r2SCAN meta-GGA gives a Cu_{i} center in MgMo2O7 in P2_1/c, #14 a binding energy of one added Cu atom of -1.71 eV, a volume that one added Cu atom takes up of 1.4 Å³ and a change of the cell's net moment with one Cu atom added of 1 μB.

r2SCAN meta-GGA gives Ti2Al4C5 in R-3m a calculated band gap of 0.00 eV.

r2SCAN meta-GGA gives the (0001) surface of hexagonal Li2O2 in P63/mmc a surface energy of 0.97 J/m2.

r2SCAN meta-GGA gives LiWO3 in R3c, #161 a volume of 10.4 Å³/atom.

DFT (PBEsol) gives TaBe in Cmcm, #63 a density of 12.29 g/cm³, an energy above competing phases of 23 meV/atom and a states at Fermi level of 0.66 per eV per atom.

r2SCAN meta-GGA predicts that a (100)-oriented Sr2RuNbO6 surface in I4/m, #87 has a work function of 4.18 eV.

evGW0 gives beta-Al2TiO5 a calculated band gap of 6.33 eV.

r2SCAN meta-GGA predicts that La3IrSn in Pnma, #62 has a density of 7.79 g/cm³, an energy above competing phases of -15 meV/atom, a cohesive energy of 5.29 eV/atom and a states at Fermi level of 0.68 per eV per atom.